Simulation summary

Compound	Symmetry	Functional	Result
rhombohedral NiRh4Ge2	R-3m	r²SCAN	single-crystal elastic constant C11 332 GPa; single-crystal elastic constant C12 161 GPa; single-crystal elastic constant C13 137 GPa; single-crystal elastic constant C33 336 GPa; single-crystal elastic constant C44 79.8 GPa; single-crystal elastic constant C14 -0.5 GPa
La6P5	C2/m	r²SCAN+rVV10	single-crystal elastic constant C11 110 GPa; single-crystal elastic constant C12 31.7 GPa; single-crystal elastic constant C13 44.0 GPa; single-crystal elastic constant C22 111 GPa; single-crystal elastic constant C23 44.1 GPa; single-crystal elastic constant C33 101 GPa
Bi2AuF12	P-1	r²SCAN+rVV10	single-crystal elastic constant C44 12.6 GPa; single-crystal elastic constant C55 15.7 GPa; single-crystal elastic constant C66 4.4 GPa; single-crystal elastic constant C14 -2.6 GPa; single-crystal elastic constant C15 -3.0 GPa; single-crystal elastic constant C16 -1.3 GPa
triclinic Sc2S3 (discandium trisulfide)	P-1	r²SCAN	single-crystal elastic constant C24 0.2 GPa; single-crystal elastic constant C25 2.7 GPa; single-crystal elastic constant C26 -0.5 GPa; single-crystal elastic constant C34 0.2 GPa; single-crystal elastic constant C35 -0.1 GPa; single-crystal elastic constant C36 0.2 GPa